First-principles data

## few-layer WSe2 (N = 3) in the AbA CaC AbA configuration, sites lettered from the bottom, anions in capitals
DFT-LDA results
remark: not checked against measurements
energy of the valence band top measured from the vacuum level above: -5.157 eV
E_CBM − E_vac (top side): -4.050 eV

## a 4-layer stack of BN in Ab Bc Cb Ba stacking, sites lettered from the bottom, anions in capitals
DFT-LDA results
remark: not checked against measurements
energy of the valence band top measured from the vacuum level above: -5.835 eV
E_CBM − E_vac (top side): -1.840 eV

## 5-layer stack of WS2 in AbA CaC BcB CbC BcB stacking, sites lettered from the bottom, anions in capitals
r2SCAN+rVV10 results
remark: not checked against measurements
VBM at Γ relative to the vacuum level above: -5.295 eV
layer 1 character of the valence-band maximum (bottom layer = 1): 14 %
layer 2 character of the valence-band maximum (bottom layer = 1): 40 %
layer 3 character of the valence-band maximum (bottom layer = 1): 31 %
layer 4 character of the valence-band maximum (bottom layer = 1): 13 %
layer 5 character of the valence-band maximum (bottom layer = 1): 2 %

## 3-layer stack of α-In2Se3 (fourfold side down) in AbBcA CbBaC AbBcA stacking, sites lettered from the bottom, anions in capitals
DFT-LDA results
remark: not checked against measurements; rough, as the gap is nearly or fully closed
energy of the valence band top measured from the vacuum level above: -6.485 eV
E_CBM − E_vac (top side): -6.565 eV

## a parallel bilayer of H-MoTe2 in AbA BcB stacking, at -4% biaxial strain, sites lettered from the bottom, anions in capitals
r2SCAN+rVV10 results
remark: not checked against measurements
valence band maximum relative to the vacuum above (at M): -4.895 eV
layer 1 character of the valence-band maximum (bottom layer = 1): 37 %
layer 2 character of the valence-band maximum (bottom layer = 1): 63 %
E_CBM at wave vector 0.58 × ΓK w.r.t. the vacuum above the top surface: -3.901 eV
contribution of layer 1 from the bottom to the conduction band minimum: 56 %
contribution of layer 2 from the bottom to the conduction band minimum: 44 %

## AbA/BcB/CaC/AbA/BcB/CaC/AbA-stacked 7-layer MoSe2, sites lettered from the bottom, anions in capitals
rev-vdW-DF2 with spin-orbit coupling results
remark: not checked against measurements
VBM at Γ relative to the vacuum level above: -5.286 eV
layer 1 character of the valence-band maximum (bottom layer = 1): 0.00 %
layer 2 character of the valence-band maximum (bottom layer = 1): 0.00 %
layer 3 character of the valence-band maximum (bottom layer = 1): 0.00 %
layer 4 character of the valence-band maximum (bottom layer = 1): 5 %
layer 5 character of the valence-band maximum (bottom layer = 1): 25 %

## parallel vdW bilayer with the lower WSe2 layer on AbA sites and the upper MoSe2 layer on BcB sites, sites lettered from the bottom, anions in capitals, strained to a common lattice
rev-vdW-DF2 with spin-orbit coupling results
remark: not checked against measurements
VBM energy at K with the top-side vacuum level set to zero: -5.185 eV
layer 1 character of the valence-band maximum (bottom layer = 1): 100 %
layer 2 character of the valence-band maximum (bottom layer = 1): 0.00 %
E_CBM at wave vector 0.56 × ΓK w.r.t. the vacuum above the top surface: -4.130 eV
contribution of layer 1 from the bottom to the conduction band minimum: 44 %
contribution of layer 2 from the bottom to the conduction band minimum: 56 %

## 5-layer stack of MoS2 in AbA BcB CaC AcA CaC stacking, sites lettered from the bottom, anions in capitals
rev-vdW-DF2 with spin-orbit coupling results
remark: not checked against measurements
VBM at Γ relative to the vacuum level above: -5.554 eV
layer 1 character of the valence-band maximum (bottom layer = 1): 3 %
layer 2 character of the valence-band maximum (bottom layer = 1): 20 %
layer 3 character of the valence-band maximum (bottom layer = 1): 40 %
layer 4 character of the valence-band maximum (bottom layer = 1): 30 %
layer 5 character of the valence-band maximum (bottom layer = 1): 7 %

## a parallel bilayer of InSe in AbbA BccB stacking, at +1% biaxial strain, sites lettered from the bottom, anions in capitals
rev-vdW-DF2 results
remark: not checked against measurements
energy of the valence band top measured from the vacuum level above: -5.801 eV
E_CBM − E_vac (top side): -5.001 eV